Relaxed structures from a DFT study of CH4 adsorbed on GaN(0001), with three Cl for every four top Ga atoms

They can include metastable forms and reference structures, such as a clean host or a free molecule. Learned potentials proposed many of the starting structures, and made any amorphous part.

A slab (CCl9Ga48H13N48), relaxed in r2SCAN+rVV10 with the first 57 atoms held:
119
Lattice="11.0056 0 0 -5.5028 9.5311 0 0 0 29" pbc="T T F"
H 1.829 0.009 5
H -0.906 1.589 5
H 1.829 3.167 5
H 7.332 3.187 5
H 4.597 4.766 5
H 7.332 6.345 5
H 1.829 6.364 5
H -0.906 7.943 5
H 1.829 9.522 5
N 7.339 0.003 6.02
N 4.586 1.589 5.954
N 10.085 1.589 6.02
N 1.836 3.18 6.02
N 7.339 3.174 6.02
N -0.917 4.766 5.954
N 4.582 4.766 6.02
N -3.667 6.357 6.02
N 1.836 6.351 6.02
N -0.921 7.943 6.02
N 4.586 7.943 5.954
N -3.667 9.528 6.02
Ga 3.708 0.068 6.603
Ga 0.917 1.589 6.639
Ga 6.341 1.589 6.603
Ga 3.708 3.109 6.603
Ga -1.795 3.245 6.603
Ga 0.838 4.766 6.603
Ga 6.42 4.766 6.639
Ga -1.795 6.286 6.603
Ga 3.708 6.422 6.603
Ga 0.917 7.943 6.639
Ga 6.341 7.943 6.603
Ga 3.708 9.463 6.603
N 3.668 0 8.56
N 9.171 0 8.56
N 0.917 1.589 8.56
N 6.42 1.589 8.56
N -1.834 3.177 8.56
N 3.668 3.177 8.56
N 0.917 4.766 8.56
N 6.42 4.766 8.56
N -1.834 6.354 8.56
N 3.668 6.354 8.56
N -4.586 7.943 8.56
N 0.917 7.943 8.56
Ga 1.834 0 9.198
Ga 7.337 0 9.198
Ga -0.917 1.589 9.198
Ga 4.586 1.589 9.198
Ga 1.834 3.177 9.198
Ga 7.337 3.177 9.198
Ga -0.917 4.766 9.198
Ga 4.586 4.766 9.198
Ga -3.668 6.354 9.198
Ga 1.834 6.354 9.198
Ga -0.917 7.943 9.198
Ga 4.586 7.943 9.198
N 1.844 0.002 11.145
N 7.311 0.017 11.129
N 4.576 1.579 11.144
N 10.085 1.58 11.145
N 1.828 3.184 11.145
N 7.364 3.199 11.148
N 4.592 4.732 11.148
N -0.904 4.762 11.144
N 1.862 6.368 11.129
N 7.305 6.366 11.147
N -0.919 7.912 11.129
N 4.582 7.956 11.144
Ga 9.137 0.001 11.78
Ga 0.917 1.589 11.78
Ga 6.411 1.627 11.774
Ga -1.804 3.179 11.819
Ga 3.654 3.15 11.818
Ga 0.935 4.795 11.78
Ga 6.42 4.766 11.818
Ga -1.863 6.328 11.773
Ga 3.706 6.343 11.773
Ga 0.917 7.943 11.754
Ga 6.404 7.969 11.818
Ga -1.817 9.502 11.78
N 9.064 0.013 13.726
N 0.917 1.589 13.707
N 6.394 1.676 13.704
N 0.982 4.852 13.726
N -1.897 6.29 13.702
N 3.757 6.333 13.701
N 0.918 7.942 13.681
N -1.791 9.432 13.725
N 3.629 3.105 13.788
N -1.752 3.18 13.791
N 6.421 4.766 13.768
N 6.377 8.014 13.789
Ga 7.224 0.041 14.336
Ga 1.927 6.432 14.336
Ga -0.895 7.825 14.335
Ga 1.87 0.043 14.393
Ga 4.569 1.501 14.443
Ga 10.108 1.537 14.393
Ga 1.78 3.186 14.393
Ga 7.383 3.206 14.409
Ga 4.587 4.711 14.406
Ga -0.833 4.798 14.441
Ga 7.288 6.381 14.407
Ga 4.517 8 14.442
Cl 6.002 0.342 16.257
Cl 10.454 0.315 16.296
Cl 2.762 0.949 16.295
Cl 0.558 3.497 16.3
Cl -0.548 6.601 16.256
Cl 2.811 7.34 16.257
Cl 7.827 3.236 16.536
Cl 4.394 4.307 16.53
Cl 7.037 6.751 16.533
H 5.431 2.276 18.71
H 3.702 2.4 19.097
H 4.515 0.821 19.166
C 4.632 1.889 19.339
H 4.878 2.061 20.385

A slab (CCl9Ga48H13N48), relaxed in r2SCAN+rVV10 with the first 57 atoms held:
119
Lattice="11.0056 0 0 -5.5028 9.5311 0 0 0 29" pbc="T T F"
H 1.829 0.009 5
H -0.906 1.589 5
H 1.829 3.167 5
H 7.332 3.187 5
H 4.597 4.766 5
H 7.332 6.345 5
H 1.829 6.364 5
H -0.906 7.943 5
H 1.829 9.522 5
N 7.339 0.003 6.02
N 4.586 1.589 5.954
N 10.085 1.589 6.02
N 1.836 3.18 6.02
N 7.339 3.174 6.02
N -0.917 4.766 5.954
N 4.582 4.766 6.02
N -3.667 6.357 6.02
N 1.836 6.351 6.02
N -0.921 7.943 6.02
N 4.586 7.943 5.954
N -3.667 9.528 6.02
Ga 3.708 0.068 6.603
Ga 0.917 1.589 6.639
Ga 6.341 1.589 6.603
Ga 3.708 3.109 6.603
Ga -1.795 3.245 6.603
Ga 0.838 4.766 6.603
Ga 6.42 4.766 6.639
Ga -1.795 6.286 6.603
Ga 3.708 6.422 6.603
Ga 0.917 7.943 6.639
Ga 6.341 7.943 6.603
Ga 3.708 9.463 6.603
N 3.668 0 8.56
N 9.171 0 8.56
N 0.917 1.589 8.56
N 6.42 1.589 8.56
N -1.834 3.177 8.56
N 3.668 3.177 8.56
N 0.917 4.766 8.56
N 6.42 4.766 8.56
N -1.834 6.354 8.56
N 3.668 6.354 8.56
N -4.586 7.943 8.56
N 0.917 7.943 8.56
Ga 1.834 0 9.198
Ga 7.337 0 9.198
Ga -0.917 1.589 9.198
Ga 4.586 1.589 9.198
Ga 1.834 3.177 9.198
Ga 7.337 3.177 9.198
Ga -0.917 4.766 9.198
Ga 4.586 4.766 9.198
Ga -3.668 6.354 9.198
Ga 1.834 6.354 9.198
Ga -0.917 7.943 9.198
Ga 4.586 7.943 9.198
N 1.844 0.002 11.145
N 7.311 0.018 11.129
N 4.576 1.579 11.144
N 10.085 1.58 11.145
N 1.828 3.185 11.145
N 7.364 3.199 11.148
N 4.592 4.732 11.148
N -0.904 4.762 11.144
N 1.862 6.368 11.129
N 7.305 6.366 11.148
N -0.919 7.912 11.129
N 4.582 7.956 11.144
Ga 9.137 0 11.78
Ga 0.917 1.589 11.78
Ga 6.411 1.627 11.774
Ga -1.804 3.179 11.819
Ga 3.655 3.151 11.818
Ga 0.934 4.795 11.78
Ga 6.42 4.766 11.818
Ga -1.863 6.328 11.774
Ga 3.706 6.343 11.774
Ga 0.917 7.943 11.754
Ga 6.404 7.969 11.818
Ga -1.817 9.502 11.78
N 9.064 0.013 13.726
N 0.918 1.589 13.707
N 6.394 1.676 13.704
N 0.981 4.853 13.726
N -1.897 6.289 13.703
N 3.757 6.332 13.703
N 0.918 7.943 13.682
N -1.791 9.432 13.726
N 3.63 3.105 13.788
N -1.751 3.18 13.79
N 6.42 4.766 13.768
N 6.376 8.013 13.789
Ga 7.224 0.042 14.337
Ga 1.927 6.432 14.336
Ga -0.895 7.824 14.336
Ga 1.87 0.043 14.393
Ga 4.57 1.501 14.443
Ga 10.108 1.537 14.393
Ga 1.78 3.187 14.392
Ga 7.384 3.206 14.409
Ga 4.588 4.71 14.408
Ga -0.834 4.798 14.444
Ga 7.288 6.381 14.407
Ga 4.517 8 14.443
Cl 5.999 0.349 16.259
Cl 10.451 0.319 16.297
Cl 2.759 0.95 16.296
Cl 0.56 3.502 16.298
Cl -0.55 6.607 16.256
Cl 2.811 7.34 16.258
Cl 7.837 3.244 16.533
Cl 4.4 4.302 16.533
Cl 7.032 6.754 16.533
H -2.292 5.372 18.747
H -0.917 4.252 18.859
C -1.452 5.056 19.362
H -0.778 5.897 19.517
H -1.816 4.7 20.324

A slab (CCl9Ga48H13N48), relaxed in r2SCAN+rVV10 with the first 57 atoms held:
119
Lattice="11.0056 0 0 -5.5028 9.5311 0 0 0 29" pbc="T T F"
H 1.829 0.009 5
H -0.906 1.589 5
H 1.829 3.167 5
H 7.332 3.187 5
H 4.597 4.766 5
H 7.332 6.345 5
H 1.829 6.364 5
H -0.906 7.943 5
H 1.829 9.522 5
N 7.339 0.003 6.02
N 4.586 1.589 5.954
N 10.085 1.589 6.02
N 1.836 3.18 6.02
N 7.339 3.174 6.02
N -0.917 4.766 5.954
N 4.582 4.766 6.02
N -3.667 6.357 6.02
N 1.836 6.351 6.02
N -0.921 7.943 6.02
N 4.586 7.943 5.954
N -3.667 9.528 6.02
Ga 3.708 0.068 6.603
Ga 0.917 1.589 6.639
Ga 6.341 1.589 6.603
Ga 3.708 3.109 6.603
Ga -1.795 3.245 6.603
Ga 0.838 4.766 6.603
Ga 6.42 4.766 6.639
Ga -1.795 6.286 6.603
Ga 3.708 6.422 6.603
Ga 0.917 7.943 6.639
Ga 6.341 7.943 6.603
Ga 3.708 9.463 6.603
N 3.668 0 8.56
N 9.171 0 8.56
N 0.917 1.589 8.56
N 6.42 1.589 8.56
N -1.834 3.177 8.56
N 3.668 3.177 8.56
N 0.917 4.766 8.56
N 6.42 4.766 8.56
N -1.834 6.354 8.56
N 3.668 6.354 8.56
N -4.586 7.943 8.56
N 0.917 7.943 8.56
Ga 1.834 0 9.198
Ga 7.337 0 9.198
Ga -0.917 1.589 9.198
Ga 4.586 1.589 9.198
Ga 1.834 3.177 9.198
Ga 7.337 3.177 9.198
Ga -0.917 4.766 9.198
Ga 4.586 4.766 9.198
Ga -3.668 6.354 9.198
Ga 1.834 6.354 9.198
Ga -0.917 7.943 9.198
Ga 4.586 7.943 9.198
N 1.844 0.002 11.145
N 7.311 0.017 11.129
N 4.576 1.579 11.144
N 10.085 1.58 11.145
N 1.829 3.184 11.145
N 7.364 3.199 11.147
N 4.591 4.732 11.148
N -0.903 4.762 11.143
N 1.862 6.368 11.129
N 7.305 6.366 11.147
N -0.919 7.912 11.128
N 4.582 7.956 11.144
Ga 9.137 0 11.78
Ga 0.917 1.589 11.78
Ga 6.412 1.627 11.773
Ga -1.804 3.179 11.818
Ga 3.655 3.15 11.819
Ga 0.935 4.795 11.781
Ga 6.42 4.766 11.818
Ga -1.862 6.328 11.773
Ga 3.706 6.343 11.775
Ga 0.917 7.943 11.754
Ga -4.602 7.969 11.818
Ga -1.817 9.502 11.78
N 9.064 0.013 13.725
N 0.917 1.588 13.707
N 6.396 1.676 13.701
N 0.983 4.852 13.727
N -1.896 6.288 13.701
N 3.757 6.334 13.705
N 0.916 7.943 13.681
N -1.791 9.432 13.726
N 3.63 3.104 13.791
N -1.751 3.18 13.789
N 6.42 4.765 13.768
N 6.377 8.013 13.788
Ga 7.224 0.041 14.335
Ga 1.926 6.432 14.337
Ga -0.897 7.824 14.335
Ga 1.87 0.042 14.393
Ga 4.573 1.5 14.441
Ga 10.108 1.537 14.393
Ga 1.78 3.185 14.394
Ga 7.385 3.206 14.407
Ga 4.588 4.711 14.409
Ga -0.833 4.797 14.442
Ga 7.29 6.38 14.406
Ga 4.519 8.001 14.442
Cl 10.445 0.309 16.296
Cl 5.987 0.353 16.254
Cl 2.747 0.945 16.3
Cl 0.547 3.496 16.296
Cl -0.55 6.603 16.256
Cl 2.796 7.343 16.258
Cl 7.83 3.239 16.533
Cl 4.392 4.311 16.536
Cl 7.04 6.75 16.53
H 4.667 6.807 18.618
H 5.509 8.332 18.974
C 5.093 7.424 19.407
H 5.884 6.869 19.906
H 4.32 7.686 20.126

A slab (CCl9Ga48H13N48), relaxed in r2SCAN+rVV10 with the first 57 atoms held:
119
Lattice="11.0056 0 0 -5.5028 9.5311 0 0 0 29" pbc="T T F"
H 1.829 0.009 5
H -0.906 1.589 5
H 1.829 3.167 5
H 7.332 3.187 5
H 4.597 4.766 5
H 7.332 6.345 5
H 1.829 6.364 5
H -0.906 7.943 5
H 1.829 9.522 5
N 7.339 0.003 6.02
N 4.586 1.589 5.954
N 10.085 1.589 6.02
N 1.836 3.18 6.02
N 7.339 3.174 6.02
N -0.917 4.766 5.954
N 4.582 4.766 6.02
N -3.667 6.357 6.02
N 1.836 6.351 6.02
N -0.921 7.943 6.02
N 4.586 7.943 5.954
N -3.667 9.528 6.02
Ga 3.708 0.068 6.603
Ga 0.917 1.589 6.639
Ga 6.341 1.589 6.603
Ga 3.708 3.109 6.603
Ga -1.795 3.245 6.603
Ga 0.838 4.766 6.603
Ga 6.42 4.766 6.639
Ga -1.795 6.286 6.603
Ga 3.708 6.422 6.603
Ga 0.917 7.943 6.639
Ga 6.341 7.943 6.603
Ga 3.708 9.463 6.603
N 3.668 0 8.56
N 9.171 0 8.56
N 0.917 1.589 8.56
N 6.42 1.589 8.56
N -1.834 3.177 8.56
N 3.668 3.177 8.56
N 0.917 4.766 8.56
N 6.42 4.766 8.56
N -1.834 6.354 8.56
N 3.668 6.354 8.56
N -4.586 7.943 8.56
N 0.917 7.943 8.56
Ga 1.834 0 9.198
Ga 7.337 0 9.198
Ga -0.917 1.589 9.198
Ga 4.586 1.589 9.198
Ga 1.834 3.177 9.198
Ga 7.337 3.177 9.198
Ga -0.917 4.766 9.198
Ga 4.586 4.766 9.198
Ga -3.668 6.354 9.198
Ga 1.834 6.354 9.198
Ga -0.917 7.943 9.198
Ga 4.586 7.943 9.198
N 1.843 0.002 11.145
N 7.311 0.018 11.13
N 4.576 1.579 11.144
N 10.085 1.58 11.145
N 1.828 3.185 11.144
N 7.363 3.198 11.148
N 4.592 4.732 11.147
N -0.904 4.762 11.144
N 1.862 6.368 11.129
N 7.305 6.366 11.147
N -0.919 7.912 11.129
N 4.582 7.957 11.144
Ga 9.137 0.001 11.781
Ga 0.917 1.589 11.778
Ga 6.41 1.627 11.776
Ga -1.804 3.179 11.818
Ga 3.654 3.151 11.817
Ga 0.934 4.795 11.78
Ga 6.42 4.766 11.817
Ga -1.862 6.328 11.773
Ga 3.706 6.343 11.773
Ga 0.918 7.943 11.754
Ga 6.404 7.968 11.818
Ga -1.817 9.501 11.78
N 9.064 0.014 13.727
N 0.917 1.589 13.705
N 6.391 1.676 13.706
N 0.982 4.853 13.726
N -1.897 6.289 13.702
N 3.757 6.333 13.702
N 0.918 7.943 13.682
N -1.791 9.431 13.725
N 3.628 3.107 13.786
N -1.752 3.18 13.789
N 6.421 4.766 13.768
N 6.377 8.013 13.788
Ga 7.223 0.042 14.338
Ga 1.927 6.432 14.336
Ga -0.895 7.824 14.335
Ga 1.869 0.044 14.39
Ga 4.565 1.502 14.444
Ga 10.109 1.537 14.392
Ga 1.78 3.186 14.392
Ga 7.384 3.206 14.409
Ga 4.587 4.71 14.406
Ga -0.833 4.797 14.442
Ga 7.289 6.381 14.406
Ga 4.517 8 14.443
Cl 6.006 0.337 16.262
Cl 10.466 0.309 16.293
Cl 2.771 0.971 16.286
Cl 0.548 3.496 16.295
Cl -0.544 6.599 16.255
Cl 2.814 7.338 16.258
Cl 7.835 3.239 16.533
Cl 4.399 4.302 16.531
Cl 7.041 6.755 16.532
H -2.016 8.154 18.494
H -0.951 9.45 19.083
C -1.793 8.808 19.334
H -2.664 9.422 19.554
H -1.542 8.207 20.206
